When B_{Si} (site 1 of 2) in ordered Ge0.25Si0.75O2 (P-4) (1 in every 6 substituted) is calculated with PBEsol, the net spin moment of the cell is 1 μB and the largest spin moment on one atom is 0.369 μB.
When I_{Se} (site 1 of 4) in ordered W0.5Mo0.5SSe (P3m1) (1 in every 12 substituted) is calculated with PBE+D3(BJ) (remark: doubtful), the net spin moment of the cell is 0.249 μB and the largest spin moment on one atom is 0.053 μB.
When Ga_{Si} in ordered MgSn0.5Si0.5O3 (R3) (1 in every 4 substituted) is calculated with LDA, the net spin moment of the cell is 0.933 μB and the largest spin moment on one atom is 0.078 μB.
When As_{Se} (3-fold site) in rhombohedral Bi2Se3 (dopant: As, 4.76%) is calculated with r2SCAN+rVV10 (remark: doubtful: the moment doesn't fit the electron count, so bands are partly filled on this k-mesh), the net spin moment of the cell is 0.779 μB and the largest spin moment on one atom is 0.101 μB.
When a neutral Cd vacancy in spinel CdIn2O4 (Fd-3m) (28-atom cell) is calculated with RPBE, the net spin moment of the cell is 1.998 μB and the largest spin moment on one atom is 0.286 μB.
When Pb substituting for Ga in GaAl3O6 (R3) (1 in 4) is calculated with r2SCAN, the net spin moment of the cell is 1 μB and the largest spin moment on one atom is 0.249 μB.
When neutral H_{i} in BaMn2Sb2 (I4/mmm) (25 atoms per supercell) is calculated with LDA, the net spin moment of the cell is 0.998 μB and the largest spin moment on one atom is 3.783 μB.
When Se_{N} in willemite-II Si3N4 (1 in every 16 substituted) is calculated with PBE+D3(BJ) (remark: doubtful), the net spin moment of the cell is 0.124 μB and the largest spin moment on one atom is 0.014 μB.
When neutral Vac_{Zn} in hexagonal ZnS (36-atom simulation cell, -0.5% equibiaxial strain parallel to (0001)) is calculated with PBE (remark: doubtful: the moment doesn't fit the electron count, so bands are partly filled on this k-mesh), the net spin moment of the cell is 1.24 μB and the largest spin moment on one atom is 0.133 μB.
When a neutral Y interstitial in β-Y2Si2O7 (C2/m) (33-atom cell) is calculated with PBE, the net spin moment of the cell is 1 μB and the largest spin moment on one atom is 0.066 μB.
When Sn_{Mg} in ilmenite-type MgMnO3 (1 in every 8 substituted) is calculated with LAK, the net spin moment of the cell is 2 μB and the largest spin moment on one atom is 3.415 μB.
When neutral Vac_{As} (next to 1 Ga and 3 In) in ordered In0.5Ga0.5As0.5Sb0.5 (P3m1) (32 atoms per supercell) is calculated with PBE (remark: doubtful: the moment doesn't fit the electron count, so bands are partly filled on this k-mesh), the net spin moment of the cell is 0.556 μB and the largest spin moment on one atom is 0.053 μB.
When vanadium on the Sn site in TiSnS3Se (P3m1) (1 in every 4 substituted) is calculated with LDA+U (remark: doubtful: the moment doesn't fit the electron count, so bands are partly filled on this k-mesh), the net spin moment of the cell is 1.554 μB and the largest spin moment on one atom is 1.662 μB.
We ran PBEsol on neutral Si_{Ru} in B20 RuSi (32 atoms per supercell) (remark: doubtful) and found that its net spin moment of the cell is 0.395 μB and its largest spin moment on one atom is 0.038 μB.
When Mn substituting for Al (site 1 of 2) in InGa3Al2N6 (Cm) (16.7% Mn) is calculated with optB88-vdW, the net spin moment of the cell is 4 μB and the largest spin moment on one atom is 3.588 μB.
We ran r2SCAN+D3(BJ) on neutral Vac_{Cs} in CsGaS2-mC16 (32 atoms per supercell) (remark: doubtful) and found that its net spin moment of the cell is 0.913 μB.
We ran PBEsol+D3(BJ) on neutral Vac_{Si} in MgSiO3 (R3c) (40 atoms per supercell) and found that its net spin moment of the cell is 4 μB and its largest spin moment on one atom is 0.500 μB.
When In substituting for Hf in HfZr3O8 (P-4m2) (1 in 4) is calculated with PBE, the net spin moment of the cell is 0.931 μB and the largest spin moment on one atom is 0.048 μB.
We ran r2SCAN+rVV10 on neutral Vac_{W} in ordered W0.5Mo0.5Se1.5Te0.5 (P3m1) (24 atoms per supercell) (remark: doubtful: the moment doesn't fit the electron count, so bands are partly filled on this k-mesh) and found that its net spin moment of the cell is 0.750 μB and its largest spin moment on one atom is 0.136 μB.
We ran PBEsol0 on neutral Se_{W} in WSe2 (P6_3/mmc) (24-atom simulation cell, -1.2% equibiaxial strain parallel to (0001)) (remark: doubtful) and found that its net spin moment of the cell is 0.500 μB and its largest spin moment on one atom is 0.116 μB.
When Ga_{W} in WS2 (P6_3/mmc) (dopant: Ga, 12.5%) is calculated with PBEsol (remark: doubtful), the net spin moment of the cell is 0.000 μB and the largest spin moment on one atom is 0.000 μB.
When neutral Mg_{i} in MgS (P6_3mc) (64 atoms per supercell) is calculated with r2SCAN, the net spin moment of the cell is 0.000 μB and the largest spin moment on one atom is 0.000 μB.
When neutral Vac_{La} (site 1 of 3) in La3YO6 (P3m1) (40 atoms per supercell) is calculated with PBEsol, the net spin moment of the cell is 3 μB and the largest spin moment on one atom is 0.242 μB.
When Sn_{P} in ferroelectric CsH2PO4 (dopant: Sn, 25%) is calculated with r2SCAN+rVV10 (remark: doubtful: the cell isn't fully relaxed), the net spin moment of the cell is 1 μB and the largest spin moment on one atom is 0.169 μB.